Compound & Space group & System & Method & Remark & Substitution energy [eV] \\
\hline
monoclinic SrLaAgSe$_{3}$ & C2/m & substitutional yttrium impurity at the lanthanum site, 1 out of 6 & hybrid DFT (HSE06) & doubtful: it includes the strain energy of another functional's geometry & 0.2 \\
monoclinic MgCo$_{6}$Zn$_{6}$ & C2/m & substitutional rhodium impurity at the cobalt site (site 1 of 2), 1 out of 12 & hybrid DFT (HSE06) & doubtful: it includes the strain energy of another functional's geometry & -0.8 \\
tetragonal CaYPd$_{5}$Ge$_{2}$ & P4/mmm & substitutional aluminum impurity at the germanium site, 1 out of 8 & OFR2 & doubtful: it includes the strain energy of another functional's geometry & -0.2 \\
A15 Mo$_{3}$Pt & Pm$\bar{3}$n & substitutional lithium impurity at the platinum site, 1 out of 8 & DFT (r2SCAN) & - & 1.6 \\
hexagonal Co$_{5}$Si$_{3}$ & P6$_{3}$/mcm & substitutional aluminum impurity at the cobalt site (8-fold site), 1 out of 20 & DFT (PBEsol) & - & 0.5 \\
hexagonal Co$_{3}$Si & P6$_{3}$/mmc & substitutional tungsten impurity at the silicon site, 1 out of 6 & DFT (r2SCAN) & - & 1.4 \\
Zr7Te & Fm-3m & Cl substituting for Te, 1 in 4 & DFT (PBEsol) & - & 1.9 \\
LaMgPd$_4$Sc$_2$ & R$\bar{3}$m & Hf at the Sc position (Hf$_\text{Sc}$), 1 in every 8 substituted & hybrid DFT (HSE06) & - & 0.6 \\
GaAl2BAs4 & Pmm2 & Ge substituting for Ga, 1 in 4 & hybrid DFT (HSE06) & doubtful: it includes the strain energy of another functional's geometry & 1.7 \\
tetragonal V$_{7}$Ir & I4/mmm & substitutional manganese impurity at the vanadium site (site 2 of 3), 1 out of 28 & DFT (PBEsol) & - & -0.4 \\
monoclinic Ga$_{4}$PAs$_{3}$ & Cm & substitutional tellurium impurity at the arsenic site (site 6 of 6), 1 out of 12 & BEEF-vdW & doubtful: it includes the strain energy of another functional's geometry & 0.9 \\
tetragonal TaNb$_{4}$Cu$_{4}$Si$_{4}$ & I4/m & substitutional iron impurity at the copper site, 1 out of 8 & DFT (PBEsol) & - & 0.3 \\
trigonal VSi$_{2}$ & P3$_{2}$12 & substitutional lead impurity at the vanadium site, 1 out of 9 & MACE-MPA-0 (machine-learned potential) & - & 6.5 \\
R-Nb$_{2}$O$_{5}$ & - & substitutional selenium impurity at the oxygen site (next to 3 Nb), 1 out of 30 & hybrid DFT (HSE06) & - & 5.0 \\
orthorhombic Cd$_{3}$HgSe$_{2}$Te$_{2}$ & Cmm2 & substitutional antimony impurity at the tellurium site, 1 out of 8 & PBEsol+D3 & doubtful: it includes the strain energy of another functional's geometry & 1.3 \\
KTl4Br5 & Immm & Se substituting for Br (site 1 of 3), 1 in 15 & DFT (r2SCAN) & - & 2.5 \\